Computed values

Compound, System, Functional, Remark, Largest depth attained by Xe along the inward normal from the uppermost host atom (negative above it) [Å], Nearest approach of the impinging particle to any carbon atom [Å], Nearest approach of the impinging particle to any hydrogen atom [Å], Nearest approach of the impinging particle to any oxygen atom [Å], Nearest approach of the impinging particle to any silicon atom [Å]
amorphous SiO2 with 4.1 Si-CH3 per nm², "one impact of a neutral 25 eV Xe atom, incident along the normal, on a line that passes 0.98 Å from H 1.2 Å above the top and 1.54 Å from H 1.4 Å above the top, slab at 0 K", r²SCAN molecular dynamics, "one trajectory, not a mean; a learned potential made the glass", 3.01, 2.39, 2.04, 2.55, 2.24